anatase TiO2 with 1 Zr for Ti in 8 formula units, (101) film at -2% biaxial strain, space group Cm, the ideal anatase cell's axes by r2SCAN+rVV10 (remark: this method missed its lab check; the cell is polar, so this may be a frozen ferroelectric's response; r2SCAN+rVV10 missed a lab check of how strain shifts anatase's soft mode) → soft-mode frequency along a 227 cm-1, soft-mode frequency along b 143 cm-1, soft-mode frequency along c 310 cm-1, soft-mode share of the ionic permittivity along a 0.33, soft-mode share of the ionic permittivity along b 0.14, soft-mode share of the ionic permittivity along c 0.31
anatase-phase TiO2, (001) film at +3% biaxial strain, space group P41212, the ideal anatase cell's axes a ≤ b by LDA (remark: the same calculation in r2SCAN+rVV10 missed its lab check; r2SCAN+rVV10 missed a lab check of how strain shifts anatase's soft mode) → soft-mode frequency along a 163 cm-1, soft-mode frequency along b 163 cm-1, soft-mode frequency along c 120 cm-1, soft-mode share of the ionic permittivity along a 0.96, soft-mode share of the ionic permittivity along b 0.96, soft-mode share of the ionic permittivity along c 0.12
TiO2:Al,F (rutile, 1 Al_Ti + 1 F_O in 8 f.u.), lowest arrangement found, (101) film clamped to the lattice of MoO2, space group P1, the ideal rutile cell's axes by r2SCAN+rVV10 (remark: this method missed its lab check; functionals disagree on how polar it is; for one orientation of the dopants; the cell is polar, so this may be a frozen ferroelectric's response; r2SCAN+rVV10 missed a lab check of how strain shifts anatase's soft mode; undoped rutile TiO2 comes out much too soft) → soft-mode frequency along a 61 cm-1, soft-mode frequency along b 61 cm-1, soft-mode frequency along c 81 cm-1, soft-mode share of the ionic permittivity along a 0.11, soft-mode share of the ionic permittivity along b 0.69, soft-mode share of the ionic permittivity along c 0.44
TiO2:Al,F (rutile, 1 Al_Ti + 1 F_O in 8 f.u.), lowest arrangement found, (101) film clamped to the lattice of RuO2, space group P1, the ideal rutile cell's axes by r2SCAN+rVV10 (remark: this method missed its lab check; for one orientation of the dopants; r2SCAN+rVV10 missed a lab check of how strain shifts anatase's soft mode; undoped rutile TiO2 comes out much too soft) → soft-mode frequency along a 76 cm-1, soft-mode frequency along b 169 cm-1, soft-mode frequency along c 125 cm-1, soft-mode share of the ionic permittivity along a 0.12, soft-mode share of the ionic permittivity along b 0.17, soft-mode share of the ionic permittivity along c 0.58
rutile TiO2 with 1 Pb for Ti and 1 O vacancy in 8 formula units, lowest arrangement found, stress-free, space group Cm, the ideal rutile cell's axes a ≤ b by r2SCAN+rVV10 (remark: this method missed its lab check; the rutile cell is partly reconstructed; the cell is polar, so this may be a frozen ferroelectric's response; undoped rutile TiO2 comes out much too soft) → soft-mode frequency along a 130 cm-1, soft-mode frequency along b 130 cm-1, soft-mode frequency along c 159 cm-1, soft-mode share of the ionic permittivity along a 0.15, soft-mode share of the ionic permittivity along b 0.15, soft-mode share of the ionic permittivity along c 0.50
perovskite phase of CaZrO3, (110) film at -2% biaxial strain, space group Pnma, pseudocubic axes a ≤ b by PBEsol (remark: the same calculation in r2SCAN+rVV10 missed its lab check; r2SCAN+rVV10 missed a lab check of how strain shifts anatase's soft mode) → soft-mode frequency along a 189 cm-1, soft-mode frequency along b 189 cm-1, soft-mode frequency along c 102 cm-1, soft-mode share of the ionic permittivity along a 0.17, soft-mode share of the ionic permittivity along b 0.17, soft-mode share of the ionic permittivity along c 0.44
rutile (100) TiO2/SiO2 SL, 2 and 1 cation planes in turn, stress-free, space group Pnnm, the ideal rutile cell's axes by LDA (remark: the same calculation in r2SCAN+rVV10 missed its lab check; undoped rutile TiO2 comes out much too soft) → soft-mode frequency along a 166 cm-1, soft-mode frequency along b 211 cm-1, soft-mode frequency along c 164 cm-1, soft-mode share of the ionic permittivity along a 0.15, soft-mode share of the ionic permittivity along b 0.16, soft-mode share of the ionic permittivity along c 0.73
Ca-substituted Ruddlesden-Popper Sr4Ti3O10 (4 Ca on Sr sites per 2 f.u.), lowest arrangement found, stress-free, space group Aea2, the ideal Ruddlesden-Popper cell's axes a ≤ b by r2SCAN+rVV10 (remark: this method missed its lab check; the Ruddlesden-Popper cell can't hold tilts that may lower it; the cell is polar, so this may be a frozen ferroelectric's response) → soft-mode frequency along a 101 cm-1, soft-mode frequency along b 101 cm-1, soft-mode frequency along c 193 cm-1, soft-mode share of the ionic permittivity along a 0.40, soft-mode share of the ionic permittivity along b 0.40, soft-mode share of the ionic permittivity along c 0.29
rutile TiO2 with 2 Sc for Ti and 1 O vacancy in 8 formula units, lowest arrangement found, (110) film clamped to the lattice of SnO2, space group Cm, the ideal rutile cell's axes a ≤ b by PBEsol (remark: the same calculation in r2SCAN+rVV10 missed its lab check; for one orientation of the dopants; the cell is polar, so this may be a frozen ferroelectric's response; r2SCAN+rVV10 missed a lab check of how strain shifts anatase's soft mode; undoped rutile TiO2 comes out much too soft) → soft-mode frequency along a 118 cm-1, soft-mode frequency along b 118 cm-1, soft-mode frequency along c 88 cm-1, soft-mode share of the ionic permittivity along a 0.13, soft-mode share of the ionic permittivity along b 0.11, soft-mode share of the ionic permittivity along c 0.21
rutile-type TiO2, (001) film strained 50% of the way to the lattice of MoO2, space group I-4, the ideal rutile cell's axes a ≤ b by r2SCAN+rVV10 (remark: this method missed its lab check; r2SCAN+rVV10 missed a lab check of how strain shifts anatase's soft mode; undoped rutile TiO2 comes out much too soft) → soft-mode frequency along a 113 cm-1, soft-mode frequency along b 113 cm-1, soft-mode frequency along c 142 cm-1, soft-mode share of the ionic permittivity along a 0.50, soft-mode share of the ionic permittivity along b 0.50, soft-mode share of the ionic permittivity along c 0.93
rutile-structured TiO2 with Ti-site Ge substitution (1 in 8 f.u.), (001) film at +2% biaxial strain, space group C2/m, the ideal rutile cell's axes a ≤ b by LDA (remark: the same calculation in r2SCAN+rVV10 missed its lab check; functionals disagree on whether it's polar; r2SCAN+rVV10 missed a lab check of how strain shifts anatase's soft mode; undoped rutile TiO2 comes out much too soft) → soft-mode frequency along a 45 cm-1, soft-mode frequency along b 45 cm-1, soft-mode frequency along c 99 cm-1, soft-mode share of the ionic permittivity along a 0.58, soft-mode share of the ionic permittivity along b 0.58, soft-mode share of the ionic permittivity along c 0.63
rutile TiO2 supercell (8 formula units) containing 1 oxygen vacancy and 1 Mg substituting for Ti, lowest arrangement found, (110) film at +2% biaxial strain, space group P1, the ideal rutile cell's axes a ≤ b by LDA (remark: the same calculation in r2SCAN+rVV10 missed its lab check; for one orientation of the dopants; the cell is polar, so this may be a frozen ferroelectric's response; r2SCAN+rVV10 missed a lab check of how strain shifts anatase's soft mode; undoped rutile TiO2 comes out much too soft) → soft-mode frequency along a 37 cm-1, soft-mode frequency along b 37 cm-1, soft-mode frequency along c 37 cm-1, soft-mode share of the ionic permittivity along a 0.33, soft-mode share of the ionic permittivity along b 0.27, soft-mode share of the ionic permittivity along c 0.93